{"compound": "tetragonal titanium oxide (Ti4O5)", "space_group": "I4/m", "method": "GGA-PBE", "shear modulus [GPa]": 74, "tensile modulus [GPa]": 198}